DFT results

Formula	Space group	Method	Mean density of states in a window of roughly ±0.2 eV centred on EF [states/eV per atom]
IrTi5	Cmmm	vdW-DF	1.672
Pt2YP2	P4/nmm	PBEsol	0.239